First-principles data

In:MgZnO2 (Pmc2₁) at [In] = 6.6×10²⁰ cm⁻³, i.e. 3.12% of the Zn sites (ordered alloy supercell, periodic charge-neutral doping, pristine r2SCAN lattice constants) was studied in r²SCAN (remark: not checked against measurements), where its spin-orbit correction to the Fermi energy measured from the conduction band minimum of the undoped host with rigid bands at the same electron density equals 0.000 eV. F-43m AlP containing 7.6×10²⁰ cm⁻³ of Si_Al defects (3.12% of Al sites) (neutral dopants on a regular lattice, r2SCAN cell of the dopant-free crystal) was studied in r²SCAN (remark: not checked against measurements), where its spin-orbit correction to the Fermi energy measured from the conduction band minimum of the undoped host with rigid bands at the same electron density equals 0.000 eV. diamond (Fd-3m) with 3.12% of the C atoms replaced by As (5.5×10²¹ cm⁻³) (neutral dopants on a regular lattice, r2SCAN cell of the dopant-free crystal) was studied in r²SCAN (remark: not checked against measurements), where its spin-orbit correction to the Fermi energy measured from the conduction band minimum of the undoped host with rigid bands at the same electron density equals 0.000 eV.